Calculated properties

r²SCAN gives Si-doped Σ9 (221)[1-10] symmetric tilt grain boundary of fcc Ir (substitutional at the most open Ir site, one solute per 0.89 nm²) (remark: this method missed its lab check) a ΔE_seg (bulk Ir substitutional reference, negative = exothermic segregation) of -0.54 eV.